Crystal; Theory; Remark; log10(kd/s⁻¹) for desorption at 200 °C; log10(kd/s⁻¹) for desorption at 300 °C; log10(kd/s⁻¹) for desorption at 400 °C
MoO2Br2(ads) on hex. MoSi2(10-11) (Si-term.); detailed balance with unit sticking on RPBE//rev-vdW-DF2; the same calculation in rev-vdW-DF2 missed its lab check on binding energies; 2.1; 4.9; 6.8
MoOI4 on Mo(321); detailed balance with unit sticking on r2SCAN+rVV10//rev-vdW-DF2; "the same calculation in rev-vdW-DF2 missed its lab check on binding energies; some starts fell apart, so it may be short-lived"; -79.9; -62.8; -50.8